CeZrS4 in P4/mmm (superlattice, 1/1 stacking) was studied in LAK, where its strong optical absorption onset E_onset at 10 μm⁻¹ equals 1.471 eV, its R at 589 nm equals 37.47 %, its RI at 589 nm equals 3.286, its extinction coefficient at 589 nm equals 1.627, its RI at 193 nm equals 2.105 and its extinction coefficient at 193 nm equals 1.305. InBiV2O8 in I-4 (1 + 1 superlattice) was studied in mBJ, where its strong optical absorption onset E_onset at 10 μm⁻¹ equals 2.854 eV, its R at 589 nm equals 19.29 %, its RI at 589 nm equals 2.566, its extinction coefficient at 589 nm equals 0.000, its RI at 193 nm equals 2.500 and its extinction coefficient at 193 nm equals 1.289. tetragonal perovskite BaTiO3 was studied in mBEEF, where its strong optical absorption onset E_onset at 10 μm⁻¹ equals 3.385 eV, its R at 589 nm equals 17.92 %, its RI at 589 nm equals 2.468, its extinction coefficient at 589 nm equals 0.000, its RI at 193 nm equals 1.917 and its extinction coefficient at 193 nm equals 0.804. Experimentally, BaTiO3 (P4mm) has a refractive index of 2.365 (at 546 nm). Within LDA, Ga2S2Te in I41md is found to have a strong optical absorption onset E_onset at 10 μm⁻¹ of 2.390 eV, a R at 589 nm of 30.08 %, a RI at 589 nm of 3.427, an extinction coefficient at 589 nm of 0.083, a RI at 193 nm of 1.958 and an extinction coefficient at 193 nm of 2.002. Within mTASK, CsRbC2N2 in Pc (2 + 2 superlattice) is found to have a strong optical absorption onset E_onset at 10 μm⁻¹ of 8.140 eV, a R at 589 nm of 3.706 %, a RI at 589 nm of 1.477, an extinction coefficient at 589 nm of 0.000, a RI at 193 nm of 1.612 and an extinction coefficient at 193 nm of 0.000. CdCN2 in R-3m was studied in GGA-PBEsol, where its strong optical absorption onset E_onset at 10 μm⁻¹ equals 3.870 eV, its R at 589 nm equals 15.99 %, its RI at 589 nm equals 2.332, its extinction coefficient at 589 nm equals 0.000, its RI at 193 nm equals 1.975 and its extinction coefficient at 193 nm equals 1.194. CaSb2O4 in C2/m was studied in revM06, where its strong optical absorption onset E_onset at 10 μm⁻¹ equals 5.519 eV, its R at 589 nm equals 12.08 %, its RI at 589 nm equals 2.066, its extinction coefficient at 589 nm equals 0.000, its RI at 193 nm equals 2.962 and its extinction coefficient at 193 nm equals 0.418. Within MGGAC, B2AsP in P-4m2 (superlattice, 1/1 stacking) is found to have a strong optical absorption onset E_onset at 10 μm⁻¹ of 4.176 eV, a R at 589 nm of 24.66 %, a RI at 589 nm of 2.973, an extinction coefficient at 589 nm of 0.007, a RI at 193 nm of 4.986 and an extinction coefficient at 193 nm of 3.023. LiBSe2 in I-42d was studied in r2SCAN+D4, where its strong optical absorption onset E_onset at 10 μm⁻¹ equals 4.192 eV, its R at 589 nm equals 19.90 %, its RI at 589 nm equals 2.611, its extinction coefficient at 589 nm equals 0.000, its RI at 193 nm equals 2.666 and its extinction coefficient at 193 nm equals 2.454. CaBiSbO4 in Cm (superlattice, 1/1 stacking) was studied in WC, where its strong optical absorption onset E_onset at 10 μm⁻¹ equals 3.215 eV, its R at 589 nm equals 19.59 %, its RI at 589 nm equals 2.588, its extinction coefficient at 589 nm equals 0.003, its RI at 193 nm equals 2.095 and its extinction coefficient at 193 nm equals 1.648. RbO in Cmce was studied in r²SCAN, where its strong optical absorption onset E_onset at 10 μm⁻¹ equals 3.495 eV, its R at 589 nm equals 6.975 %, its RI at 589 nm equals 1.718, its extinction coefficient at 589 nm equals 0.000, its RI at 193 nm equals 1.860 and its extinction coefficient at 193 nm equals 0.287. Within r²SCAN, Cs6TeSe5 in P31m is found to have a strong optical absorption onset E_onset at 10 μm⁻¹ of 3.608 eV, a R at 589 nm of 11.91 %, a RI at 589 nm of 2.054, an extinction coefficient at 589 nm of 0.021, a RI at 193 nm of 1.377 and an extinction coefficient at 193 nm of 0.841. Within HSE06, Cu2AlGaS4 in P2221 (2 + 2 superlattice) is found to have a strong optical absorption onset E_onset at 10 μm⁻¹ of 3.644 eV, a R at 589 nm of 18.12 %, a RI at 589 nm of 2.483, an extinction coefficient at 589 nm of 0.000, a RI at 193 nm of 2.532 and an extinction coefficient at 193 nm of 1.048. InS in Pnnm was studied in r2SCANh, where its strong optical absorption onset E_onset at 10 μm⁻¹ equals 2.855 eV, its R at 589 nm equals 24.96 %, its RI at 589 nm equals 2.997, its extinction coefficient at 589 nm equals 0.000, its RI at 193 nm equals 2.004 and its extinction coefficient at 193 nm equals 2.031. chalcopyrite CuAlS2 in I-42d was studied in PBEsol+D3(BJ), where its strong optical absorption onset E_onset at 10 μm⁻¹ equals 2.994 eV, its R at 589 nm equals 25.18 %, its RI at 589 nm equals 3.012, its extinction coefficient at 589 nm equals 0.077, its RI at 193 nm equals 2.997 and its extinction coefficient at 193 nm equals 1.524. Experimentally, it has a refractive index of 2.4 (chalcopyrite). Within LAK, ordered GeSe0.5Te0.5 in Pm is found to have a strong optical absorption onset E_onset at 10 μm⁻¹ of 1.215 eV, a R at 589 nm of 43.18 %, a RI at 589 nm of 4.376, an extinction coefficient at 589 nm of 1.379, a RI at 193 nm of 1.034 and an extinction coefficient at 193 nm of 2.251. Within sX-LDA, orthorhombic HgO is found to have a strong optical absorption onset E_onset at 10 μm⁻¹ of 3.326 eV, a R at 589 nm of 18.70 %, a RI at 589 nm of 2.524, an extinction coefficient at 589 nm of 0.000, a RI at 193 nm of 2.067 and an extinction coefficient at 193 nm of 1.446. When it is measured, the refractive index is 2.5 (montroydite, orthorhombic, at 589 nm, single value). Sr2SiGeO6 in P4/mmm (superlattice, 1/1 stacking) was studied in LC-ωPBE, where its strong optical absorption onset E_onset at 10 μm⁻¹ equals 9.699 eV, its R at 589 nm equals 6.379 %, its RI at 589 nm equals 1.676, its extinction coefficient at 589 nm equals 0.000, its RI at 193 nm equals 1.746 and its extinction coefficient at 193 nm equals 0.000. ZrS2 in Fm-3m was studied in MS-PBEl, where its strong optical absorption onset E_onset at 10 μm⁻¹ equals 1.460 eV, its R at 589 nm equals 36.26 %, its RI at 589 nm equals 3.791, its extinction coefficient at 589 nm equals 0.915, its RI at 193 nm equals 1.053 and its extinction coefficient at 193 nm equals 2.198. In experiments on ZrS2 (P-3m1), the refractive index is 3.14 (at 589 nm, middle principal value). ordered Sc0.5Ga0.5N in Pmc21 was studied in r²SCAN, where its strong optical absorption onset E_onset at 10 μm⁻¹ equals 4.052 eV, its R at 589 nm equals 19.35 %, its RI at 589 nm equals 2.571, its extinction coefficient at 589 nm equals 0.000, its RI at 193 nm equals 2.279 and its extinction coefficient at 193 nm equals 2.074. Within rev-vdW-DF2, CrO2 in R3m is found to have a strong optical absorption onset E_onset at 10 μm⁻¹ of 1.559 eV, a R at 589 nm of 53.33 %, a RI at 589 nm of 5.324, an extinction coefficient at 589 nm of 2.373, a RI at 193 nm of 2.485 and an extinction coefficient at 193 nm of 2.584. Within HSE06, ZrSnSi2O8 in P2/c (2 + 2 superlattice) is found to have a strong optical absorption onset E_onset at 10 μm⁻¹ of 5.534 eV, a R at 589 nm of 10.40 %, a RI at 589 nm of 1.952, an extinction coefficient at 589 nm of 0.000, a RI at 193 nm of 2.283 and an extinction coefficient at 193 nm of 0.341. KScO2 in P63/mmc was studied in MGGAC, where its strong optical absorption onset E_onset at 10 μm⁻¹ equals 5.284 eV, its R at 589 nm equals 9.649 %, its RI at 589 nm equals 1.901, its extinction coefficient at 589 nm equals 0.000, its RI at 193 nm equals 1.996 and its extinction coefficient at 193 nm equals 0.709. Within PBEsol+D3, ZnSiO3 in R3c is found to have a strong optical absorption onset E_onset at 10 μm⁻¹ of 5.387 eV, a R at 589 nm of 11.47 %, a RI at 589 nm of 2.024, an extinction coefficient at 589 nm of 0.000, a RI at 193 nm of 2.388 and an extinction coefficient at 193 nm of 0.286. When ZnSiO3 (amorphous) is measured, the refractive index is 1.65 (at 589 nm). Within r2SCAN+rVV10, Ge4SeSTe2 in Pm (2 + 2 superlattice) is found to have a strong optical absorption onset E_onset at 10 μm⁻¹ of 1.182 eV, a R at 589 nm of 44.29 %, a RI at 589 nm of 4.492, an extinction coefficient at 589 nm of 1.445, a RI at 193 nm of 1.061 and an extinction coefficient at 193 nm of 2.236. Within EV93, AlSb in P42/mnm is found to have a strong optical absorption onset E_onset at 10 μm⁻¹ of 2.376 eV, a R at 589 nm of 36.20 %, a RI at 589 nm of 4.011, an extinction coefficient at 589 nm of 0.195, a RI at 193 nm of 0.704 and an extinction coefficient at 193 nm of 2.249. In the lab, AlSb (F-43m) shows a refractive index of 3.1 (at 10000 nm, 300 K, transmission and reflectance). Within HSE06, ScN in P42/mnm is found to have a strong optical absorption onset E_onset at 10 μm⁻¹ of 4.344 eV, a R at 589 nm of 16.23 %, a RI at 589 nm of 2.350, an extinction coefficient at 589 nm of 0.000, a RI at 193 nm of 2.714 and an extinction coefficient at 193 nm of 1.554. Experimentally, ScN (Fm-3m) has a refractive index of 2.46. La4Se3S3 in P-1 (2 + 2 superlattice) was studied in GGA-PBEsol, where its strong optical absorption onset E_onset at 10 μm⁻¹ equals 2.315 eV, its R at 589 nm equals 29.67 %, its RI at 589 nm equals 3.372, its extinction coefficient at 589 nm equals 0.252, its RI at 193 nm equals 1.944 and its extinction coefficient at 193 nm equals 2.153. Within GGA-PBEsol, ordered Sn0.5Ge0.5Se2 in P2221 (superlattice, 4/4 stacking) is found to have a strong optical absorption onset E_onset at 10 μm⁻¹ of 1.798 eV, a R at 589 nm of 37.29 %, a RI at 589 nm of 3.650, an extinction coefficient at 589 nm of 1.287, a RI at 193 nm of 1.738 and an extinction coefficient at 193 nm of 2.133. ordered AlSb0.5As0.5 in Cmmm (superlattice, 1/1 stacking) was studied in PBEsol+D3(BJ), where its strong optical absorption onset E_onset at 10 μm⁻¹ equals 2.397 eV, its R at 589 nm equals 36.55 %, its RI at 589 nm equals 4.049, its extinction coefficient at 589 nm equals 0.174, its RI at 193 nm equals 0.905 and its extinction coefficient at 193 nm equals 2.451. Within LDA, YSeS in Pmmm (superlattice, 1/1 stacking) is found to have a strong optical absorption onset E_onset at 10 μm⁻¹ of 2.675 eV, a R at 589 nm of 28.20 %, a RI at 589 nm of 3.245, an extinction coefficient at 589 nm of 0.239, a RI at 193 nm of 1.769 and an extinction coefficient at 193 nm of 2.094. Within GGA-PBEsol, CuAgSc2S4 in I-4 (superlattice, 1/1 stacking) is found to have a strong optical absorption onset E_onset at 10 μm⁻¹ of 2.044 eV, a R at 589 nm of 35.92 %, a RI at 589 nm of 3.888, an extinction coefficient at 589 nm of 0.614, a RI at 193 nm of 1.853 and an extinction coefficient at 193 nm of 1.431.